Formula  Space group  Method  Average volume of cesium atoms by Bader partitioning [Å^3]  Average volume of potassium atoms by Bader partitioning [Å^3]  Average volume of iodine atoms by Bader partitioning [Å^3]
monoclinic Cs5KI6  C2/m  r2SCAN+rVV10  42.1  24.7  64.2